Computed values

Formula & Space group & Functional & Remark & Magnetic moment [μB per atom] \\
\hline
rhombohedral KErSe2 & No. 166 & r2SCAN+rVV10 & 4f moments left out & 0.0 \\
orthorhombic PrCo2In & No. 51 & r²SCAN & 4f moments left out; the magnetic order is undecided & 0.9 \\
LuMo6S8 & R-3 & r²SCAN & - & 0.0 \\
triclinic AgVAs2S6 & No. 1 & r2SCAN+rVV10 & - & 0.2 \\
HAsO3 & P-1 & r2SCAN+rVV10 & - & 0.0 \\
tetragonal CuCd2GaSe4 & No. 121 & r²SCAN & - & 0.0 \\
tetragonal TcAl & No. 123 & r²SCAN & - & 0.0 \\
NbVCl6 & P2/m & r2SCAN+U+rVV10 & - & 0.0 \\
ScFe3Co8Ga4 & R-3m & r²SCAN & - & 1.0 \\
tetragonal HfAu4 & No. 87 & r²SCAN & - & 0.0 \\
LaMnB & P4/nmm & r²SCAN & the magnetic order is undecided & 0.0 \\
tetragonal CoZn & No. 123 & r²SCAN & - & 0.0 \\
HfMoSb4 & Cm & HSEsol & - & 0.0 \\
V & Im-3m & r²SCAN & - & 0.0 \\
cubic NbPt6Ga & No. 225 & r²SCAN & - & 0.0 \\
monoclinic Co2Al9 & No. 14 & r²SCAN & - & 0.0 \\
monoclinic PbBiSe2Br & No. 12 & HSE & - & 0.0 \\
monoclinic Ti2V3C4 & No. 12 & r²SCAN & - & 0.0 \\
BaSi7P10 & P1 & r²SCAN & - & 0.0 \\
monoclinic LiCo2Ni8 & No. 12 & r²SCAN & - & 0.8 \\
monoclinic CaFeSi2O6 & No. 15 & HSE & - & 0.0 \\
BaSrSiO4 & P21/m & r²SCAN & - & 0.0 \\
NaLaO2 & R-3m & HSE & - & 0.0 \\
rhombohedral HfTiN2 & No. 166 & r²SCAN & - & 0.0 \\
orthorhombic HfZr3N & No. 31 & r²SCAN & - & 0.0 \\
rhombohedral Ca3ScAl8 & No. 160 & r²SCAN & - & 0.0 \\
CsNbSBr4 & C2 & r2SCAN+rVV10 & - & 0.0 \\
orthorhombic RbSrI3 & No. 63 & r²SCAN & - & 0.0 \\
monoclinic Ti4TaRe & No. 12 & r²SCAN & the magnetic order is undecided & 0.0 \\
tetragonal FeNi9Ga2 & No. 123 & r²SCAN & - & 0.6 \\
SrMn2As2 & I4/mmm & r²SCAN & - & 0.0 \\
hexagonal NpPuB4 & No. 191 & r²SCAN & - & 0.8 \\